Relaxed structures from a DFT study of Na on Al's site in ScAl7N8 (Cm)

They can include metastable forms and reference structures, such as a clean host or a free molecule. Learned potentials proposed many of the starting structures, and made any amorphous part.

A periodic cell (Al27N32NaSc4, charge +2, atomic moments summing to 1.1 μB), relaxed in r2SCAN with forces of up to 0.18 eV/Å left:
64
Lattice="-5.0116 6.3218 5.4805 5.0116 6.3218 -5.4805 -5.0257 6.3218 -5.484" pbc="T T T"
Al 0.107 11.154 -8.187
N -0.749 9.562 -7.537
Al -2.446 12.62 -7.338
N -0.548 12.679 -7.32
Al -2.643 9.443 -7.181
Al -4.873 15.878 -5.565
Sc -0.096 9.327 -5.547
Al -4.998 9.507 -5.468
N 1.985 9.484 -5.533
Al -0.013 12.623 -5.497
N -2.967 12.661 -5.49
N -2.956 15.869 -5.507
N -3.054 9.458 -5.392
Sc -5.061 12.729 -5.349
N -0.049 6.431 -4.613
N -5.638 10.958 -4.554
Al -2.474 11.072 -4.557
N -0.59 11.072 -4.585
Al -2.432 14.259 -4.629
Al -2.621 7.834 -4.499
N -5.564 8.031 -4.473
Al 2.64 8.122 -4.475
N -5.768 14.553 -4.539
N -5.467 17.322 -4.504
N -0.658 5.15 -4.428
N -0.733 7.626 -4.398
Al -5.013 11.096 -2.773
Al 0.039 11.072 -2.816
Al -5.036 14.28 -2.799
N -3.112 14.335 -2.849
N 1.967 4.679 -2.716
N -3.042 4.773 -2.724
N -3.085 7.925 -2.675
Al 0.05 7.89 -2.656
N 1.949 7.908 -2.744
Al -4.977 7.954 -2.685
N -3.083 11.072 -2.732
Al 0.067 4.802 -2.648
Al -2.469 12.739 -2.161
N -5.588 12.7 -2.114
N -0.634 12.662 -2.072
Al -2.442 3.19 -1.865
Al -7.491 9.536 -1.879
N -5.617 9.531 -1.927
N -0.518 9.516 -1.857
Al -7.421 12.663 -1.879
N -0.526 3.168 -1.847
Al -2.469 6.34 -1.828
N -0.575 6.347 -1.821
Al -2.446 9.504 -1.794
N -8.074 12.685 -0.077
Sc -0.106 12.682 -0.085
N -3.08 6.26 -0.026
N -2.998 9.479 0.042
Sc -5.089 9.644 0.025
Na -3.236 11.771 0.353
Al -2.494 4.724 0.91
Al -2.634 7.797 0.857
N -5.568 7.857 0.912
Al -7.579 11.192 0.916
Al -1.853 9.988 1.53
N -3.086 4.76 2.711
Al -4.982 7.923 2.685
N -3.095 7.94 2.711

A periodic cell (Al55N64NaSc8, charge +2, atomic moments summing to 1.1 μB), relaxed in r2SCAN with forces of up to 0.14 eV/Å left:
128
Lattice="-10.0372 -6.3218 -0.0035 10.0372 -6.3218 0.0035 0.0141 -6.3218 10.9645" pbc="T T T"
N 2.045 -9.525 0.018
Al 5.001 -6.376 0.002
N 2.076 -6.329 0.007
Sc 9.91 -6.257 0.007
Sc -5.078 -3.346 0.019
N -2.996 -3.179 -0.002
Al 0.091 -3.115 0.013
N 2.055 -3.126 0.039
N -3.001 -9.527 0.076
Sc -5.117 -9.373 0.056
Na -3.251 -7.215 0.334
Al -2.662 -11.204 0.893
Al 2.571 -7.903 0.943
Al 7.541 -7.946 0.946
N -5.07 -6.256 0.862
Al 2.567 -4.76 0.949
Al 2.429 -11.138 0.97
N -0.747 -10.819 1.003
N -0.444 -8.004 0.977
N 4.455 -7.902 0.961
Al -7.593 -7.803 0.951
N 4.467 -4.833 0.965
N -0.49 -4.601 1.002
Al -2.326 -4.546 1.026
N -0.599 -1.657 0.98
N -5.686 -7.533 1.055
N -5.747 -5.066 1.111
Al -1.859 -8.987 1.554
Al 5.048 -7.913 2.74
N -3.057 -4.782 2.744
N -3.105 -11.074 2.758
Al -0.03 -11.044 2.753
N 1.868 -11.048 2.782
N -3.052 -7.971 2.758
Al -10.032 -7.908 2.752
N -8.127 -7.898 2.77
Al -4.959 -7.86 2.816
N 1.999 -7.919 2.774
N 6.956 -7.909 2.759
Al 0.143 -7.839 2.761
Al -4.959 -4.802 2.837
Al 5.016 -4.77 2.752
Al 0.088 -4.703 2.775
N 1.983 -4.724 2.767
N -0.767 -9.412 3.413
N 4.419 -6.343 3.542
N -0.627 -3.159 3.547
N -5.534 -9.469 3.642
Al -2.396 -6.369 3.647
N -5.645 -6.333 3.628
Al -2.47 -12.665 3.671
N -0.561 -12.627 3.661
Al 2.491 -12.643 3.681
Al -7.46 -9.463 3.661
Al 2.596 -9.499 3.668
N 4.507 -9.519 3.655
Al 7.534 -9.487 3.669
N -0.482 -6.306 3.662
Al 2.547 -6.317 3.665
Al -2.655 -9.52 3.8
Sc -0.022 -9.468 5.403
N -2.964 -12.645 5.495
Al 0.024 -12.634 5.515
N 1.966 -12.64 5.519
N -7.97 -9.474 5.476
Al -5.039 -9.468 5.532
N 2.043 -9.489 5.47
Al 5.056 -9.503 5.519
N 7.008 -9.502 5.504
Sc 10.039 -9.483 5.488
N -2.928 -6.332 5.469
Al 0.058 -6.324 5.527
N 2.004 -6.33 5.503
Sc 4.986 -6.33 5.514
Sc 5.035 -12.644 5.551
N -3.08 -9.476 5.57
Al -2.473 -14.233 6.415
Al 2.549 -14.234 6.438
Al -7.488 -11.05 6.43
Al -2.472 -11.063 6.411
N -0.584 -11.116 6.445
Al 7.585 -11.087 6.436
Al 2.551 -11.043 6.434
N -5.615 -10.949 6.44
Al -2.453 -7.881 6.446
Al 2.558 -7.931 6.439
N -0.592 -14.128 6.466
N 4.433 -10.967 6.498
N -5.613 -7.989 6.495
N 4.441 -8.039 6.453
N -0.569 -7.834 6.459
N -0.575 -4.841 6.47
Al -5.002 -14.21 8.229
Al 0.057 -14.221 8.21
N -8.113 -11.066 8.229
Al -5.007 -11.079 8.209
N -3.073 -11.01 8.201
Al 0.073 -11.034 8.204
N 6.964 -11.046 8.25
Al -4.984 -7.934 8.249
N -3.077 -7.924 8.234
Al 0.047 -7.887 8.232
N 1.935 -7.901 8.239
Al 0.037 -4.769 8.226
N -3.058 -14.24 8.267
N 1.95 -14.223 8.251
N 1.963 -11.063 8.251
Al 5.055 -11.036 8.259
Al -2.399 -12.589 8.844
N -5.585 -12.641 8.95
N -0.569 -12.625 8.979
N -0.642 -6.328 9.025
N -0.515 -15.802 9.142
Al 2.546 -15.826 9.102
N 4.498 -12.65 9.139
Al 7.514 -12.66 9.094
Al -7.421 -12.639 9.121
Al 2.59 -12.647 9.133
N -5.61 -9.501 9.056
Al -2.432 -9.477 9.139
Al 2.544 -9.463 9.119
N 4.435 -9.473 9.077
Al -2.437 -15.821 9.187
N -0.512 -9.479 9.159
Al 0.16 -15.792 10.906
N 6.977 -12.735 10.947
N -8.093 -12.624 10.935
Sc 0.003 -12.619 10.939

A periodic cell (Al27N32NaSc4, charge +3, atomic moments summing to 1.8 μB), relaxed in r2SCAN with forces of up to 0.19 eV/Å left:
64
Lattice="-5.0116 6.3218 5.4805 5.0116 6.3218 -5.4805 -5.0257 6.3218 -5.484" pbc="T T T"
Al 0.118 11.138 -8.165
N -0.717 9.558 -7.496
Al -2.426 12.622 -7.334
N -0.53 12.677 -7.317
Al -2.607 9.443 -7.194
Al -4.872 15.847 -5.56
Sc -0.074 9.348 -5.526
Al -4.982 9.526 -5.469
N 2.007 9.497 -5.522
Al 0.004 12.624 -5.49
N -2.957 12.656 -5.494
N -2.958 15.844 -5.51
N -3.045 9.473 -5.406
Sc -5.045 12.73 -5.363
N -0.443 6.379 -4.971
Al -2.46 11.075 -4.561
N -0.576 11.078 -4.571
Al -2.428 14.244 -4.623
Al -2.656 7.862 -4.501
N -5.528 8.046 -4.471
Al 2.683 8.156 -4.461
N -5.629 10.978 -4.536
N -5.757 14.529 -4.524
N -5.419 17.301 -4.493
N -0.666 5.135 -4.419
N -0.702 7.591 -4.402
N 1.954 7.893 -2.757
Al -4.994 11.071 -2.768
Al 0.051 11.069 -2.805
Al -5.021 14.3 -2.788
N -3.101 14.324 -2.834
N 1.973 4.693 -2.731
N -3.029 4.765 -2.712
Al -4.958 7.948 -2.68
N -3.063 7.931 -2.673
N -3.074 11.075 -2.731
Al 0.073 4.798 -2.623
Al 0.06 7.876 -2.642
Al -2.435 12.729 -2.173
N -5.59 12.693 -2.076
N -0.613 12.659 -2.056
Al -2.43 3.185 -1.853
Al -7.489 9.527 -1.876
N -5.613 9.52 -1.919
N -0.509 9.5 -1.863
Al -7.455 12.657 -1.858
N -0.515 3.173 -1.849
Al -2.467 6.339 -1.823
N -0.57 6.34 -1.833
Al -2.436 9.512 -1.793
N -8.074 12.68 -0.051
Sc -0.114 12.678 -0.066
N -3.067 6.278 -0.02
N -2.998 9.507 0.039
Sc -5.096 9.609 0.028
Na -3.41 11.873 0.34
Al -2.486 4.743 0.916
N -5.563 7.846 0.926
Al -2.613 7.813 0.876
Al -7.65 11.15 0.925
Al -1.897 10.086 1.475
N -3.074 4.757 2.72
Al -4.966 7.921 2.696
N -3.083 7.93 2.727

A periodic cell (Al55N64NaSc8, charge +3, atomic moments summing to 2 μB), relaxed in r2SCAN with forces of up to 0.19 eV/Å left:
128
Lattice="-10.0372 -6.3218 -0.0035 10.0372 -6.3218 0.0035 0.0141 -6.3218 10.9645" pbc="T T T"
Al 0.039 -9.486 0.029
N 2.059 -9.532 0.048
N -3.051 -9.432 0.041
N -2.529 -6.321 0
Sc -0.103 -6.32 0.01
N 2.049 -6.321 0.022
Al 5.073 -6.32 0.02
N 7.046 -6.321 0.026
N -3.056 -3.211 0.04
Al 0.043 -3.153 0.033
N 2.062 -3.108 0.05
Sc -5.127 -9.309 0.133
Sc -5.13 -3.334 0.133
N 4.465 -7.863 0.948
N 4.465 -4.779 0.949
Al 2.188 -11.147 0.965
Al -2.5 -11.015 0.96
N -0.575 -10.958 1.007
N -0.495 -8.05 1.029
Al -2.361 -7.909 0.96
Al 2.546 -7.871 0.957
Al 7.535 -7.95 0.963
Al -7.81 -7.813 0.963
Al 2.547 -4.77 0.957
Al -2.361 -4.732 0.959
N -0.494 -4.591 1.028
N -0.583 -1.687 1.008
N -5.76 -7.001 1.188
N -5.754 -5.707 1.198
Al -4.981 -11.079 2.733
N -3.086 -7.87 2.75
Al 5.056 -7.887 2.736
N -3.087 -4.775 2.749
N -3.082 -11.071 2.767
Al -0.035 -11.052 2.796
N 1.904 -11.082 2.792
N -8.132 -7.884 2.788
Al 0.071 -7.93 2.776
N 1.973 -7.926 2.771
N 6.953 -7.895 2.77
Al 10.006 -7.914 2.796
Al 0.07 -4.713 2.776
N 1.972 -4.718 2.771
Al -4.927 -7.804 2.983
Al -4.925 -4.846 2.988
N 4.401 -6.323 3.519
N -0.639 -9.473 3.566
N 4.487 -9.527 3.603
N -5.549 -9.442 3.604
N -0.639 -3.169 3.566
Al -2.464 -12.644 3.678
N -0.55 -12.644 3.699
Al 2.467 -12.644 3.745
Al -7.472 -9.473 3.657
Al -2.509 -9.487 3.656
Al 2.565 -9.494 3.66
Al 7.529 -9.478 3.658
Al -2.397 -6.322 3.685
N -0.501 -6.322 3.662
Al 2.513 -6.322 3.65
N -5.666 -6.324 3.767
Sc -0.004 -15.799 5.49
N -2.978 -12.643 5.497
N -7.968 -9.464 5.467
Al -4.984 -9.46 5.502
N -3.052 -9.481 5.497
Sc -0.003 -9.486 5.491
N 2.069 -9.501 5.47
Al 5.053 -9.505 5.504
N 6.985 -9.484 5.499
N -2.95 -6.321 5.493
Al 0.027 -6.321 5.519
N 1.985 -6.321 5.5
Sc 4.99 -6.321 5.475
Al 0.011 -12.643 5.556
N 1.961 -12.643 5.567
Sc 5.034 -12.644 5.685
Al -2.469 -14.209 6.429
Al -2.469 -11.077 6.43
Al 7.57 -11.064 6.441
Al -7.516 -11.037 6.406
N -5.632 -10.936 6.414
N 4.406 -8.028 6.415
Al -2.468 -7.9 6.438
Al 2.521 -7.927 6.408
Al 2.55 -14.249 6.46
N -0.595 -14.144 6.489
N -0.594 -11.141 6.489
Al 2.55 -11.037 6.46
N 4.429 -10.924 6.543
N -5.608 -8.04 6.54
N -0.596 -7.816 6.46
N -0.596 -4.826 6.459
Al -4.973 -10.978 8.128
Al 5.064 -7.986 8.129
Al 0.077 -14.229 8.229
Al 0.078 -11.055 8.23
Al 10.022 -11.058 8.22
N -8.15 -11.041 8.209
Al -0.015 -7.906 8.217
N 1.888 -7.923 8.212
N -3.085 -14.209 8.257
N 1.977 -14.239 8.273
N -3.084 -11.075 8.258
N 1.977 -11.046 8.273
Al 5.047 -11.02 8.305
N 6.947 -11.024 8.257
Al -4.99 -7.944 8.303
N -3.09 -7.939 8.255
N -5.748 -12.642 8.662
Al -7.621 -12.643 9.045
N -0.483 -12.642 8.969
N -0.662 -6.321 8.966
Al 2.525 -15.83 9.128
Al -2.319 -12.642 9.073
Al 7.496 -12.643 9.098
N -5.607 -9.537 9.141
Al 2.526 -9.456 9.13
N 4.431 -9.427 9.143
Al -2.467 -15.782 9.174
N -0.537 -15.796 9.178
Al 2.57 -12.643 9.168
N 4.504 -12.643 9.166
Al -2.466 -9.502 9.175
N -0.536 -9.488 9.18
Na -4.569 -12.654 10.404
N -8.125 -12.643 10.882
Sc 9.829 -12.647 10.92

A periodic cell (Al55N64NaSc8, charge +3, atomic moments summing to 1.8 μB), relaxed in r2SCAN with forces of up to 0.27 eV/Å left:
128
Lattice="-10.0372 -6.3218 -0.0035 10.0372 -6.3218 0.0035 0.0141 -6.3218 10.9645" pbc="T T T"
N 2.042 -9.517 0.024
Al 5.007 -6.372 0.008
N 2.071 -6.329 0.01
Sc 9.898 -6.258 0.014
Sc -5.075 -3.316 0.034
N -2.995 -3.163 0.004
Al 0.083 -3.119 0.012
N 2.046 -3.135 0.04
N -3.014 -9.498 0.084
Sc -5.129 -9.404 0.063
Na -3.399 -7.122 0.353
N -5.444 -6.298 0.485
Al -2.643 -11.184 0.911
Al 2.413 -11.113 0.977
N -0.739 -10.824 1.004
N -0.438 -8 0.99
Al 2.565 -7.895 0.952
N 4.452 -7.891 0.968
Al 7.542 -7.93 0.954
Al -7.642 -7.835 0.964
Al 2.556 -4.768 0.958
N 4.456 -4.84 0.974
N -0.488 -4.601 1.008
Al -2.311 -4.511 1.042
N -0.595 -1.659 0.987
N -5.684 -7.539 1.06
N -5.707 -5.099 1.092
Al -1.911 -8.903 1.526
Al 5.048 -7.907 2.744
N -3.071 -4.791 2.738
Al -0.005 -14.232 2.767
N -3.11 -11.075 2.768
Al -0.038 -11.035 2.758
N 1.874 -11.045 2.783
N -3.071 -7.954 2.76
N -8.13 -7.905 2.78
Al -4.975 -7.863 2.85
N 1.996 -7.919 2.781
N 6.954 -7.907 2.765
Al 0.139 -7.846 2.776
Al 5.015 -4.777 2.758
Al 0.085 -4.707 2.784
N 1.976 -4.727 2.774
Al -4.967 -4.81 2.853
N -0.765 -9.409 3.433
N 4.411 -6.345 3.549
N -5.544 -9.474 3.645
N 4.503 -9.521 3.649
N -5.654 -6.333 3.627
N -0.637 -3.163 3.552
Al -2.468 -12.662 3.677
N -0.559 -12.624 3.667
Al 2.478 -12.643 3.686
Al -7.468 -9.472 3.671
Al 2.59 -9.494 3.674
Al 7.526 -9.484 3.677
Al -2.396 -6.362 3.661
N -0.489 -6.307 3.669
Al 2.538 -6.318 3.672
Al -2.643 -9.525 3.797
Sc -0.022 -9.469 5.416
N -2.965 -12.644 5.502
Al 0.022 -12.633 5.523
N 1.966 -12.639 5.523
N -7.972 -9.477 5.485
Al -5.041 -9.474 5.54
N 2.046 -9.487 5.476
Al 5.049 -9.499 5.525
N 6.997 -9.498 5.509
Sc 10.034 -9.481 5.494
N -2.939 -6.329 5.475
Al 0.049 -6.322 5.533
N 1.997 -6.328 5.511
Sc 4.989 -6.328 5.507
Sc 5.025 -12.644 5.561
N -3.087 -9.478 5.569
Al -2.472 -14.232 6.415
Al 2.547 -14.234 6.442
Al -7.501 -11.052 6.436
Al -2.473 -11.061 6.413
Al 7.577 -11.083 6.443
Al 2.549 -11.044 6.439
Al -2.46 -7.881 6.448
Al 2.545 -7.927 6.441
N -0.595 -14.127 6.475
N -0.588 -11.117 6.455
N -5.623 -10.961 6.462
N 4.431 -10.962 6.504
N -5.615 -7.996 6.502
N 4.433 -8.025 6.469
N -0.576 -7.832 6.463
N -0.583 -4.837 6.475
Al 0.061 -14.222 8.216
N -8.118 -11.065 8.24
Al -4.992 -11.039 8.211
N -3.077 -11.014 8.216
Al 0.074 -11.033 8.209
N -3.08 -7.921 8.24
Al 0.035 -7.887 8.233
N 1.931 -7.899 8.247
Al 5.047 -7.93 8.227
Al 0.024 -4.761 8.23
N -3.067 -14.232 8.276
N 1.952 -14.223 8.255
N 1.962 -11.063 8.255
Al 5.054 -11.041 8.264
N 6.962 -11.038 8.26
Al -4.986 -7.929 8.256
Al -2.377 -12.592 8.837
N -5.617 -12.643 8.939
N -0.562 -12.625 8.988
N -0.64 -6.326 9.029
Al 2.54 -15.819 9.109
Al 7.513 -12.654 9.1
Al -7.492 -12.639 9.136
Al 2.587 -12.646 9.139
N 4.497 -12.649 9.147
N -5.612 -9.497 9.072
Al -2.43 -9.469 9.145
Al 2.533 -9.469 9.122
N 4.428 -9.476 9.087
Al -2.436 -15.813 9.197
N -0.518 -15.797 9.152
N -0.514 -9.479 9.162
Al 0.149 -15.79 10.92
Sc 0.004 -12.62 10.949
N 6.983 -12.716 10.957
N -8.09 -12.625 10.96

A periodic cell (Al27N32NaSc4, charge +2), relaxed in DD-RSH-CAM with forces of up to 0.83 eV/Å left:
64
Lattice="-5.0116 6.3218 5.4805 5.0116 6.3218 -5.4805 -5.0257 6.3218 -5.484" pbc="T T T"
Al 0.025 11.039 -8.066
Al -2.502 9.46 -7.33
N -0.609 9.454 -7.317
Al -2.422 12.645 -7.255
N -0.541 12.645 -7.267
N 1.976 9.373 -5.472
N -3.029 9.473 -5.486
N -2.962 12.645 -5.451
N -3.027 15.817 -5.485
Sc -0.117 9.235 -5.386
Sc -5.054 12.645 -5.206
N -5.688 10.847 -4.56
N -0.564 11.036 -4.595
Al -2.453 11.062 -4.56
Al -2.453 14.227 -4.56
N -5.687 14.443 -4.559
Al -3.185 7.861 -4.543
Al 2.708 7.914 -4.514
N -5.333 8.014 -4.453
N -5.333 17.276 -4.452
N -0.403 5.692 -4.219
N -0.402 6.955 -4.221
Al -5.047 11.005 -2.832
Al 0.058 11.039 -2.831
N -3.1 11.055 -2.761
N -3.1 14.235 -2.761
Al -5.046 14.284 -2.831
N -3.074 4.748 -2.674
N 1.99 4.764 -2.717
N -3.074 7.898 -2.673
N 1.99 7.882 -2.717
Al -4.986 7.928 -2.586
Al 0.106 4.859 -2.483
Al 0.106 7.788 -2.483
N -5.702 12.645 -2.332
N -0.547 12.645 -2.165
Al -2.375 12.645 -1.99
N -0.547 3.181 -1.888
N -0.547 9.465 -1.887
Al -7.504 12.645 -1.928
Al -2.485 3.138 -1.829
Al -2.485 6.323 -1.762
Al -7.513 9.508 -1.85
N -5.621 9.514 -1.836
Al -2.486 9.508 -1.829
N -0.595 6.323 -1.64
Na -4.513 12.636 -0.593
Sc -0.249 12.645 -0.153
Al 0.026 3.192 -0.052
Al 0.027 9.454 -0.052
N -8.114 12.645 -0.081
Al -4.988 6.322 0.041
N -3.037 9.595 0.009
N -2.412 12.645 -0.031
N -3.066 6.323 0.053
Sc -5.131 9.729 0.095
Al -2.527 4.678 0.921
N -5.576 7.929 0.885
Al -2.527 7.968 0.921
Al -8.196 11.107 0.937
Al -2.304 11.053 0.967
Al -4.954 7.929 2.649
N -3.098 4.698 2.722
N -3.098 7.947 2.722

A periodic cell (Al27N32NaSc4, net moment 2 μB), relaxed in HSE06 with forces of up to 0.19 eV/Å left:
64
Lattice="-5.0116 6.3218 5.4805 5.0116 6.3218 -5.4805 -5.0257 6.3218 -5.484" pbc="T T T"
Al 0.015 11.046 -8.162
N -0.644 9.467 -7.399
Al -2.521 9.479 -7.316
Al -2.45 12.65 -7.304
N -0.543 12.651 -7.291
Al -2.526 15.805 -7.32
Sc 4.863 6.327 -5.483
Sc -0.016 9.449 -5.453
Al -4.979 9.471 -5.46
N -3.061 9.495 -5.478
N 2.063 9.465 -5.468
N -2.967 12.642 -5.479
Sc -5.029 12.654 -5.461
Al -4.98 15.813 -5.461
N -3.046 15.788 -5.464
Al -2.462 11.069 -4.551
Al -2.501 7.895 -4.516
Al 2.596 7.917 -4.524
N -5.553 8.029 -4.454
N -5.621 10.962 -4.535
N -0.591 11.155 -4.513
Al -2.463 14.206 -4.548
N -5.622 14.333 -4.526
N -0.684 7.96 -4.378
N -5.527 17.261 -4.445
Al -4.969 10.97 -2.814
Al 0.026 11.062 -2.76
Al -4.974 14.317 -2.8
N -3.111 4.726 -2.666
N 1.945 4.757 -2.727
Al -4.984 7.919 -2.705
N -3.098 7.916 -2.676
Al 0.022 7.902 -2.719
N 1.945 7.89 -2.714
N -3.077 11.051 -2.727
N -3.075 14.236 -2.726
Al 0.048 4.757 -2.63
N -5.687 12.639 -2.212
N -0.555 12.649 -2.003
N -0.613 6.328 -1.899
N -5.645 9.499 -1.91
Al -7.591 12.641 -1.855
Al -2.43 12.642 -1.858
N -0.529 3.14 -1.81
Al -2.443 3.158 -1.802
Al -2.506 6.324 -1.825
Al -2.423 9.485 -1.819
N -0.518 9.508 -1.787
Na -4.915 12.633 -0.081
Al -4.986 6.314 0.029
N -3.033 6.327 0.026
Sc -5.003 9.483 -0.008
N -2.954 9.502 0.008
N -8.011 12.644 -0.014
N -2.629 12.634 0.004
Al -2.479 4.717 0.936
Al -2.475 7.924 0.942
N -5.593 7.833 0.954
Al -2.385 11.046 0.954
Al -7.644 11.08 0.97
N -5.767 10.983 1.167
N -3.092 4.726 2.738
Al -4.981 7.9 2.717
N -3.094 7.915 2.739

A periodic cell (Al27N32NaSc4, charge +1, net moment 3 μB), relaxed in HSE06 with forces of up to 0.20 eV/Å left:
64
Lattice="-5.0116 6.3218 5.4805 5.0116 6.3218 -5.4805 -5.0257 6.3218 -5.484" pbc="T T T"
Al 0.013 11.044 -8.173
N -0.633 9.461 -7.392
Al -2.519 9.469 -7.32
Al -2.448 12.643 -7.304
N -0.545 12.639 -7.291
N 2.371 6.319 -5.475
Al -4.978 9.472 -5.463
N -3.046 9.497 -5.471
Sc 0.011 9.482 -5.491
N 2.058 9.459 -5.473
N -2.974 12.643 -5.484
Al -4.981 15.806 -5.466
N -3.049 15.79 -5.474
Al -2.46 11.081 -4.554
Al -2.464 14.206 -4.553
Al -2.629 7.9 -4.505
Al 2.623 7.916 -4.529
N -5.528 8.023 -4.457
N -5.618 10.957 -4.538
N -0.578 11.137 -4.531
N -5.62 14.324 -4.539
N -5.526 17.26 -4.459
N -0.75 7.979 -4.318
Al -4.962 10.972 -2.815
Al 0.034 11.068 -2.768
Al -4.966 14.313 -2.816
N -3.116 4.724 -2.661
N 1.952 4.748 -2.721
Al -4.998 7.913 -2.694
N -3.115 7.918 -2.668
N 1.95 7.89 -2.727
N -3.069 11.047 -2.732
N -3.073 14.233 -2.732
Al 0.059 4.736 -2.64
Al 0.057 7.905 -2.639
N -5.679 12.643 -2.212
N -0.556 12.642 -2.008
N -0.616 6.32 -1.938
N -5.644 9.5 -1.919
Al -7.579 12.643 -1.862
Al -2.434 12.641 -1.864
N -0.525 3.137 -1.809
Al -2.438 3.15 -1.815
Al -2.52 6.323 -1.829
Al -7.53 9.488 -1.842
Al -2.437 9.485 -1.813
N -0.523 9.506 -1.811
Na -4.922 12.633 -0.08
Al -4.979 6.326 0.024
N -3.025 6.316 0.022
Sc -0.011 6.319 0.009
Sc -5.002 9.492 -0.013
N -2.951 9.504 0.009
N -7.972 12.636 -0.003
Sc -0.147 12.643 -0.013
Al -2.474 4.715 0.939
Al -2.476 7.92 0.935
N -5.594 7.832 0.951
Al -2.39 11.044 0.955
Al -7.636 11.058 0.984
N -5.763 10.976 1.17
N -3.088 4.729 2.74
Al -4.979 7.895 2.712
N -3.09 7.911 2.736

A periodic cell (Al27N32NaSc4, net moment 2 μB), relaxed in DD-RSH-CAM:
64
Lattice="-5.0116 6.3218 5.4805 5.0116 6.3218 -5.4805 -5.0257 6.3218 -5.484" pbc="T T T"
Al 0.016 11.042 -8.19
N -0.637 9.467 -7.421
Al -2.515 9.472 -7.339
Al -2.445 12.646 -7.306
N -0.544 12.647 -7.304
N 2.388 6.324 -5.475
Al -4.98 9.478 -5.47
N -3.047 9.495 -5.487
Sc 0.008 9.472 -5.519
N 2.06 9.454 -5.483
N -2.969 12.645 -5.488
Al -4.979 15.812 -5.468
N -3.045 15.798 -5.486
Sc -5.038 12.646 -5.445
N -5.614 10.94 -4.557
Al -2.463 11.078 -4.557
Al -2.464 14.213 -4.557
N -5.613 14.35 -4.558
Al -2.629 7.897 -4.518
Al 2.635 7.919 -4.534
N -5.52 8.02 -4.472
N -0.577 11.133 -4.547
N -5.518 17.273 -4.473
N -0.759 8.012 -4.292
Al -5.007 11.058 -2.794
N -3.076 11.05 -2.752
Al 0.042 11.082 -2.781
Al -5.006 14.234 -2.796
N -3.111 4.729 -2.676
N 1.948 4.759 -2.732
Al -4.997 7.929 -2.71
N -3.112 7.92 -2.675
N 1.946 7.889 -2.732
N -3.076 14.24 -2.75
Al 0.057 4.742 -2.628
Al 0.054 7.906 -2.627
N -5.624 12.646 -2.114
N -0.582 12.644 -2.031
N -0.612 6.323 -1.916
Al -7.526 9.497 -1.857
N -5.648 9.503 -1.939
Al -7.455 12.648 -1.874
Al -2.464 12.645 -1.874
Al -2.443 3.145 -1.831
N -0.528 3.133 -1.822
Al -2.517 6.325 -1.827
Al -2.443 9.503 -1.829
N -0.528 9.516 -1.821
Al -4.979 6.323 0.015
N -3.026 6.323 0.022
Sc -5.003 9.496 -0.036
N -2.952 9.516 -0.002
N -7.99 12.646 -0.009
Na -4.914 12.646 -0.019
Sc -0.144 12.649 -0.042
Al -2.46 4.713 0.935
N -5.589 7.835 0.935
Al -2.458 7.934 0.934
Al -2.375 11.051 0.946
Al -7.639 11.074 0.963
N -5.767 10.957 1.184
N -3.086 4.735 2.731
Al -4.971 7.888 2.702
N -3.088 7.915 2.728

A periodic cell (Al27N32NaSc4, charge +1, net moment 3 μB), relaxed in DD-RSH-CAM:
64
Lattice="-5.0116 6.3218 5.4805 5.0116 6.3218 -5.4805 -5.0257 6.3218 -5.484" pbc="T T T"
Al 0.015 11.051 -8.18
N -0.636 9.468 -7.403
Al -2.519 9.479 -7.327
Al -2.445 12.646 -7.304
N -0.545 12.646 -7.295
N -2.953 6.324 -5.484
N 2.368 6.324 -5.479
Al -4.983 9.481 -5.466
N -3.053 9.501 -5.477
Sc 0.021 9.487 -5.501
N 2.069 9.464 -5.476
N -2.97 12.646 -5.485
Al -4.983 15.811 -5.467
N -3.053 15.791 -5.477
Al -2.459 11.084 -4.557
Al -2.458 14.208 -4.557
Al -2.625 7.91 -4.507
Al 2.628 7.921 -4.531
N -5.524 8.027 -4.462
N -5.614 10.963 -4.54
N -0.578 11.138 -4.532
N -5.615 14.329 -4.54
N -5.524 17.264 -4.462
N -0.752 8.004 -4.314
Al -4.96 10.968 -2.822
Al 0.037 11.074 -2.772
Al -4.96 14.324 -2.822
N -3.114 4.725 -2.672
N 1.949 4.757 -2.73
Al -4.997 7.919 -2.699
N -3.114 7.923 -2.672
N 1.948 7.89 -2.729
N -3.07 11.054 -2.735
N -3.07 14.237 -2.736
Al 0.057 4.741 -2.641
Al 0.056 7.907 -2.642
N -5.671 12.646 -2.207
N -0.554 12.646 -2.009
N -0.617 6.324 -1.94
N -5.647 9.502 -1.922
Al -7.578 12.646 -1.864
Al -2.43 12.646 -1.866
N -0.523 3.14 -1.815
Al -2.433 3.155 -1.819
Al -2.522 6.324 -1.832
Al -7.531 9.49 -1.846
Al -2.433 9.493 -1.819
N -0.523 9.507 -1.815
Na -4.933 12.646 -0.051
Al -4.981 6.324 0.023
N -3.025 6.324 0.022
Sc -0.007 6.324 0.008
Sc -4.99 9.482 -0.021
N -2.942 9.506 0.005
Sc -0.142 12.645 -0.013
Al -2.465 4.721 0.936
N -5.59 7.832 0.949
Al -2.466 7.927 0.936
Al -2.384 11.049 0.95
Al -7.636 11.059 0.974
N -5.763 10.965 1.167
N -3.086 4.734 2.736
Al -4.974 7.896 2.709
N -3.086 7.914 2.736
